formula; space group; case; theory; energy difference ΔE with respect to the P4mm arrangement having 0% dissimilar-atom pairs [meV per atom]
Fe6Co2MnNi; I4mm; I4mm order with 57% unlike pairs; PET-OMat-S (machine-learned potential); 1.958